First-principles data

α-cristobalite SiO2(101) surface with a single-silanol density of 4.9 nm⁻², reaction O-H* + SiMe3(NMe2) → O-SiMe2(NMe2)* + CH4 (first ligand exchange), surface supercell of 1.63 nm²
functional: ωB97M-V//r²SCAN+rVV10
remark: r2SCAN+rVV10 missed its lab check on barriers; a higher saddle may lie on the way
E_a (relative to the adsorbed state): 2.06 eV
relative energy of the transition state (zero = separated reactants): 1.13 eV
barrier for the back reaction of the adsorbed products: 3.12 eV

bare Ru(0001) surface, ordered monolayer of the carboxylic acid C13H26O2 (R-COOH → RCOO* + ½ H2, R = dodecyl), Γ = 3.97 molecules nm⁻², 1/cell
functional: optB88-vdW on rev-vdW-DF2 geometries
remark: not checked against measurements
reaction energy per molecule relative to the uncoated surface and gas-phase molecules (negative = favorable): -2.72 eV